Calculated properties

| compound | space group | method | remark | bulk modulus B0 [GPa] | experiment |
|---|---|---|---|---|---|
| NiPdAu2Sb8 | I4/mmm | PBEsol | - | 90 | - |
| ZrWMo | I4mm | MACE-MPA-0 (machine-learned potential) | - | 208 | - |
| CsKPdH2 | No. 160 | PET-OMat-S (machine-learned potential) | - | 11 | - |
| AlLaAg2 | R-3m | PET-OMAD-S (machine-learned potential) | - | 66 | - |
| CuRh2Zn | I-4m2 | SevenNet-0 (machine-learned potential) | - | 204 | - |
| In5P2As2Sb | No. 160 | PBEsol | - | 56 | - |
| Pb2Sn2HgSe5 | Cm | PET-MAD-S 1.6 (machine-learned potential) | - | 34 | - |
| Sc2RuCo | No. 123 | PET-OMAD-S (machine-learned potential) | - | 131 | - |
| Zr4CoPd | No. 123 | MACE-MPA-0 (machine-learned potential) | - | 131 | - |
| MgInAlTe4 | No. 82 | HISS+SOC | - | 27 | - |
| Ba2AgAu | P3m1 | PBEsol | - | 15 | - |
| ordered Hf0.75Zr0.25O2 | No. 121 | r2SCAN | - | 202 | - |
| Mg2SiGeO6 | No. 12 | revPBE0 | - | 196 | - |
| BaHfAs2O8 | C2/m | PBEsol | - | 52 | - |
| AlN | P42/mnm | r2SCAN | - | 200 | AlN (wurtzite, P63mc): bulk modulus 208 GPa |
| Fe8Al | I4/mmm | PET-OMat-S (machine-learned potential) | - | 136 | - |
| HfSnS4 | No. 30 | PBEsol | - | 81 | - |
| Mn2CoB2 | No. 65 | PET-OMat-S (machine-learned potential) | - | 212 | - |
| KNaSrSn | No. 216 | PET-OMat-S (machine-learned potential) | - | 18 | - |
| HfZr2BC | No. 15 | PET-OMAD-S (machine-learned potential) | - | 127 | - |
| SbGa3NAs3 | No. 6 | MACE-MPA-0 (machine-learned potential) | doubtful: it relaxed to a cell whose proportions differ from the given one's by over 8% | 51 | - |
| YScAl2O6 | No. 148 | PBEsol | - | 163 | - |
| CaLaAsTe | R3m | r2SCAN | - | 51 | - |
| MgCdZn2Se4 | No. 111 | PET-MAD-S 1.6+D3(BJ) (machine-learned potential) | - | 56 | - |
| TaNb3TiN5 | No. 156 | PET-OMat-S (machine-learned potential) | - | 305 | - |
| MoNi | No. 129 | EAM (force field) | doubtful: it relaxed to a cell whose proportions differ from the given one's by over 8% | 155 | - |
| TaNbCN | Pmma | PBEsol | - | 338 | - |
| ZrSHCl | No. 160 | HSE06+D3(BJ) | - | 55 | - |
| IrRh2Zn | No. 65 | r2SCAN | - | 259 | - |
| FePdNi4 | No. 216 | PBEsol | - | 206 | - |
| BaMgIn2 | No. 225 | PBEsol | - | 36 | - |
| Ta3Zn | No. 223 | PET-OMat-S (machine-learned potential) | - | 155 | - |